Calculated properties

Within PBEsol on HSE06 geometries, the vacancy-zinc pair (V_{Al}–Zn_{Al}) in w-AlN (charge -1, spin 3/2, about Cs symmetry, nucleus: Al with 4 N at 1.84 to 1.89 Å, 1.84 Å from the atom with the most spin, mean of 2 alike) is found to have a quadrupole coupling constant C_Q(²⁷Al) of -4.48 MHz and a spin density integrated over the atom's Voronoi cell of 0.007 electrons. Within PBEsol on HSE06 geometries, the zinc-calcium pair (Zn_{Al}–Ca_{Al}) in sapphire (Al2O3) (charge -1, spin 1/2, about C1 symmetry, nucleus: Al with 6 O at 1.82 to 1.97 Å, 1.97 Å from the atom with the most spin) is found to have a quadrupole coupling constant C_Q(²⁷Al) of 3.67 MHz and a spin density integrated over the atom's Voronoi cell of -0.005 electrons.